DFT results

Q: What does PBEsol give for a neutral vacant F site (VF) (6-fold site) in BiNaCs$_{2}$F$_{6}$ (P4/mmm, No. 123) (calculated in a cell of 30 atoms) (remark: doubtful)?
A: The net spin magnetisation per cell is 0.116 μ_B and the highest spin magnetic moment among all atomic sites is 0.018 μ_B.

Q: What does PBEsol give for a neutral vacant P site (VP) in a sheet of manganese thiophosphate (MnPS$_{3}$) (calculated in a cell of 30 atoms) (remark: not the ground state; doubtful: the moment doesn't fit the electron count, so bands are partly filled on this k-mesh)?
A: The net spin magnetisation per cell is 24.5 μ_B and the highest spin magnetic moment among all atomic sites is 3.738 μ_B.